We ran r2SCAN on a neutral W vacancy in a sheet of WS2 (under +1.2% of biaxial strain in its plane, 36-atom cell) and found that its ionisation energy is 5.83 eV.